Calculated properties

With DFT-r2SCAN, we obtain for Na2HgI4 (sodium mercury iodide) (space group I-4) ((001)-plane biaxial strain: +2%, cell clamped out of plane) a direction-averaged hole mass mh (harmonic mean) of 1.080 m_e.
Calculations on ordered Hg0.25Zn0.75Se (space group P3m1) with PBE+D3 (remark: doubtful: the gap is so narrow that the bands may be inverted) yield a direction-averaged hole mass mh (harmonic mean) of 0.140 m_e.